Simulation summary

1. BiCu2O2(AsO4) [Pnma]: r2SCAN+U formation enthalpy -1.22 eV/atom
2. Zn3HfTaN5 [#4]: r²SCAN formation enthalpy -0.86 eV/atom
3. ordered SnSe0.8S0.2 [#166]: optB86b-vdW formation enthalpy -0.46 eV/atom
4. RuAsTe [#14]: r²SCAN formation enthalpy -0.47 eV/atom